At the vdW-DF-C09 level, the (001) surface of LaYO3 (C2/m) (17.2 Å film) shows an ionization potential of 4.95 eV.